Computed values

With PBE+D3(BJ), we obtain for a free-standing 2D crystal of indium gallium selenide (InGaSe2) [P-3m1] (1-layer slab) a mean nearest-neighbour (NN) spacing of 2.572 Å, a height difference Δz between the highest and lowest atoms of 5.129 Å and an a-axis lattice constant of 3.889 Å.
With PET-OMAD-S (machine-learned potential), we obtain for W replacing Ti (W_Ti) in titanium cobalt nickel silicide (TiCo2NiSi5) [Imm2] (substituted fraction x = 1/4) a substitutional energy of 1.31 eV.
Calculations on In3AsSb2(010) surface [Imm2] (20.3 Å slab) with PBE yield a valence band maximum below the vacuum level of 4.52 eV.
Calculations on Cs3K intermetallic [Fm-3m] with SCAN yield a density of states within about 0.4 eV of the Fermi energy of 1.031 states/eV per atom.
With vdW-DF2, we obtain for L10 FeNi(110) surface (5.3 Å slab) a magnetic moment per atom of 1.73 Bohr magnetons per atom.
With r2SCAN, we obtain for AlGaAsP(010) surface [Cm] (11.8 Å slab) a mean nearest-neighbour (NN) spacing of 2.368 Å, a geometric slab thickness excluding atomic radii of 10.44 Å and a shortest nearest-neighbor distance of 2.315 Å.
With r2SCAN, we obtain for gallium aluminum arsenide (GaAl5As6) [Cm] an a-axis lattice constant of 14.88 Å, a lattice parameter b of 4.005 Å and a c of 9.562 Å.
Calculations on Au5CuSn6 [R-3] with RPBE yield a calculated E_g of 0.00 eV.
With LDA, we obtain for the neutral Nb vacancy (V_Nb) in niobium tungsten selenide (NbWSe4) [Pmmn] (24-atom supercell) a density of states within about 0.4 eV of the Fermi energy of 0.555 states/eV per atom.
With PBEsol, we obtain for Cs2BrCl [Fm-3m] an orientationally averaged electronic relative permittivity ε_r,∞ of 3.082, a n_∞ (orientational average) of 1.755 and a linear birefringence (e-ray index minus o-ray index) of 0.000.
With PBE, we obtain for PdAu intermetallic [P4/nmm] (remark: doubtful) a density of states within about 0.2 eV of the Fermi energy of 0.828 states/eV per atom.
Calculations on a sheet of Ta2Pt2S6TeSe with r2SCAN (remark: doubtful: it includes the strain energy of another functional's geometry) yield an alloy formation energy referenced to the corresponding TaPtS3Se and TaPtS3Te sheets of -0.859 meV/atom.